Calculated properties

a-InGaO (In:Ga = 2:1), O atom (bonded to 3 In and 1 Ga; to 2 In and 1 Ga without the defect; 2.82 Å from the defect) at an O vacancy holding one H (charge +1; as H on metal; the missing O was bonded to 2 In and 2 Ga; nearest metals In at 1.9 Å, Ga at 2.0 Å, In at 2.1 Å, Ga at 2.9 Å and Ga at 3.6 Å) by HSE06 on r2SCAN geometries (remark: such values missed their lab check; a learned potential made the glass; includes a lasting rearrangement of the glass) -> quadrupole coupling C_Q of ¹⁷O -3.41 MHz
SiH2(NEt2)2 adsorbed on bare Cu2O(111), coverage 0.81 per nm², reacted: split into SiC8H21N2 (on Cu and O) and H (on Cu), 1 Si-H bond opened by rev-vdW-DF2//r2SCAN+rVV10 (remark: not checked against measurements; other products may be lower) -> reactive adsorption energy from the gas (negative if exothermic) -2.66 eV
elementary step WF6* + Zn* → WF5* + ZnF* on W(110) by harmonic transition-state theory on rev-vdW-DF2 (remark: this method missed its lab check on barriers; an adsorbed state has a lower form, perhaps behind a barrier; only an estimate, as no saddle converged; further bonds break past the saddle) -> log10 of the forward rate constant in s⁻¹ (200 °C, per site at unit coverages) 10.7, log10 of the forward rate constant in s⁻¹ (300 °C, per site at unit coverages) 10.9, log10 of the forward rate constant in s⁻¹ (400 °C, per site at unit coverages) 11.0
a-InZnO (In:Zn = 1:5), Zn atom (neighbours O at 1.94, 2.00 and 2.02 Å; H at 1.61 Å; nearest metal In at 2.85 Å; 1.61 Å from the defect) at an O vacancy with one H 4.0 Å away (charge -1; as H on metal; the missing O was bonded to 4 Zn; the metals nearest to the vacant site are In at 1.9 Å, Zn at 2.0 Å, Zn at 2.0 Å, Zn at 2.0 Å and In at 3.2 Å) by r2SCAN ΔSCF (remark: not checked against measurements; a learned potential made the glass; it may ionize in a larger cell; metals trap two of the electrons, and in HSE06 such forms are almost never as stable as charge +1; without the cell's charged background, about 0.2 eV higher per unit of positive charge) -> core-level Zn 2p binding-energy shift (relative to its element's mean in the defect-free film) -0.09 eV
a 5-atom Cu cluster on Si(100)-(2×1), with one Cl on each dimer atom, lowest form found, unreacted with the surface by r2SCAN+rVV10 (remark: this method missed its lab check; an atom lies within the surface; includes the cost of raising sunken adatoms to the surface; rests on an intact structure that is metastable against reacting with the surface) -> binding energy per atom against isolated adatoms (positive if bound) 0.55 eV, energy to detach one atom as an isolated adatom 0.80 eV
monoclinic ZrO2 in P2_1/c, #14, manganese-for-zirconium substitution, charge +2, spin 1/2, about C1 symmetry, nucleus: Mn with 6 O at 1.84 to 2.00 Å, part of the defect and with the most spin by DD-PBE0 on HSE06 geometries (remark: the ground state is unsure; may be spin-contaminated) -> net spin on the atom (in its Voronoi cell) 2.961 electrons
zinc-blende GaP in F-43m, #216, tellurium-for-phosphorus substitution, charge +1, atom: P with 4 Ga at 2.33 to 2.37 Å, 3.9 Å from the defect by HSE06 ΔSCF on r2SCAN geometries (remark: such values missed their lab check, which had only other elements; one k-point can split like atoms by about 0.3 eV) -> core-level P 2p binding-energy shift (relative to the perfect crystal) 0.34 eV
amorphous In-Ga-Zn oxide (In:Ga:Zn = 2:1:3), O atom (neighbours Ga at 1.87 Å (which has 4 O), Ga at 1.92 Å (4 O), Zn at 2.00 Å (4 O); 1.8 Å from the defect) at an O vacancy (charge +2; the missing O was bonded to 1 In, 1 Ga and 2 Zn; nearest metals Zn at 2.2 Å, Ga at 2.3 Å, Zn at 2.4 Å, In at 2.6 Å and Zn at 3.4 Å) by r2SCAN meta-GGA (remark: such values missed their lab check; a learned potential made the glass; the sign means little, as η is near 1) -> quadrupole coupling C_Q of ¹⁷O 2.93 MHz, field-gradient asymmetry η 0.90
zinc-blende GaSb, chromium-for-gallium substitution, M_tot = 3 μ_B at q = 0, M_tot = 4 μ_B at q = -1 by DD-r2SCAN + one-dimensional multiphonon theory with HSE06 coupling (remark: may be a broken-symmetry spin state; from an extrapolated curve; other routes probably dominate; such values missed their lab check badly, and real capture can be far faster) -> direct multiphonon capture cross-section at 300 K (electron capture at charge 0) 1.9e-24 cm²
cubic ZnS, gold-for-zinc substitution, under the most favourable growth conditions for the dopant, Δμ_Au = -0.26 eV and Δμ_Zn = -1.97 eV relative to the elemental phases by r2SCAN with HSE06 band edges (remark: not checked against measurements) -> formation energy with Fermi level at valence band top (charge +1) 0.94 eV, formation energy with Fermi level at valence band top (charge -1) 2.66 eV, formation energy with Fermi level in mid gap 0.97 eV
InGaZnO4 (amorphous, 6.9 surface OH per nm²), C atom (in C2H6AlO; bonded to 3 H and C) of the adsorbed product of the step O-AlEt2* + H2O → O-AlEt(OH)* + C2H6 (earlier: AlEt3 monomer binds at O-H and loses Et as C2H6), coverage = 0.86/nm2 by r2SCAN ΔSCF on r2SCAN+rVV10 geometries (remark: not checked against measurements; one small patch, and a learned potential made the glass; the surface is metastable, as it has a lower form; the product may have lower forms) -> core-level C 1s binding-energy shift (relative to C bonded to 3 H and C in gaseous AlEt3) -1.20 eV, initial-state part of the C 1s shift (relative to C bonded to 3 H and C in gaseous AlEt3) -0.37 eV, final-state (screening) part of the C 1s shift (relative to C bonded to 3 H and C in gaseous AlEt3) -0.83 eV
wurtzite GaN, pair made of an iron-for-gallium substitution and a zinc-for-gallium substitution, charge -1, spin 5/2, about Cs symmetry, nucleus: Ga with 4 N at 1.91 to 1.96 Å, 3.16 Å from the atom with the most spin, mean of 2 alike by DD-PBE0 on HSE06 geometries -> quadrupole coupling eQVzz/h of ⁶⁹Ga -9.73 MHz, net spin on the atom (in its Voronoi cell) 0.014 electrons
bare wurtzite ZnO(10-10), surface O atom (bonded to 3 Zn, and to Sn of the adsorbate; 0.2 Å above the adsorbate-free surface's top heavy atom) beside the adsorbed product of the step Sn(NMe2)4 → Sn(NMe2)3* + NMe2*, coverage 0.75 per nm² by r2SCAN on r2SCAN+rVV10 geometries (remark: the product may have lower forms) -> Bader charge of O (ground state) -1.28 e, Bader charge of O (with the core hole, counting its charge) -0.82 e
gaseous NbO(OH)(OiPr)2, name: hydroxodiisopropoxooxoniobium by G0W0@ωB97X-D3(BJ)//ωB97X-D3(BJ) (remark: not checked against measurements) -> binding energy of occupied level 13 (counted from the highest, with levels of like energy grouped) 15.7 eV, binding energy of occupied level 14 (counted from the highest, with levels of like energy grouped) 16.4 eV, binding energy of occupied level 15 (counted from the highest, with levels of like energy grouped) 16.8 eV, binding energy of occupied level 16 (counted from the highest, with levels of like energy grouped) 19.4 eV, binding energy of occupied level 17 (counted from the highest, with levels of like energy grouped) 19.5 eV, binding energy of occupied level 18 (counted from the highest, with levels of like energy grouped) 22.6 eV
alpha-quartz SiO2 in P3_221, #154, pair made of a carbon-for-silicon substitution and a carbon-for-silicon substitution, energetically preferred configuration in each charge state by r2SCAN meta-GGA (remark: not checked against measurements) -> relaxation volume (charge +1, Fermi level at the valence band top) -20.6 Å³, relaxation volume (charge +1, Fermi level at the conduction band bottom) -5.6 Å³
amorphous In-Ga-Zn-O (In:Ga:Zn = 3:1:2), Ga atom (bonded to 4 O; 3.38 Å from the defect) at interstitial H (charge -1; as a hydroxyl; nearest metals Zn at 2.4 Å, Zn at 2.5 Å, Ga at 2.9 Å, Ga at 3.2 Å and In at 3.3 Å) by HSE06 on r2SCAN geometries (remark: such values missed their lab check; a learned potential made the glass; it may ionize in a larger cell; metals trap two of the electrons, and in HSE06 such forms are almost never as stable as charge +1; includes a lasting rearrangement of the glass) -> quadrupole coupling C_Q of ⁷¹Ga 14.8 MHz